Calculated properties

crystal & system & method & remark & Zr 3d5/2 BE (vs. E$_{vac}$ of the adsorbate-free surface, one-point calibration to experiment) [eV] \\
\hline
hydroxylated m-ZrO$_2$(-111) slab with 4.5 bridge-bonded OH per nm² of surface & surface Zr atom (bonded to 6 O, and to O of the adsorbate; 1.3 Å below the adsorbate-free surface's top heavy atom) beside the adsorbed product of the step O-Hf(NEtMe)3* + H2O → O-Hf(NEtMe)2(OH)* + HNEtMe (earlier: Hf(NEtMe)4 binds at O-H and loses NEtMe as HNEtMe), at a coverage of 0.75/nm² & PBEsol ΔSCF on r2SCAN+rVV10 geometries & its lab check passed, but had no case like this; its calibration, in a metal, may not carry over; the product may have lower forms; less sure, as electrons probably drifted into a level that the hole pulls down; less sure for a transition metal in a compound & 186.05 \\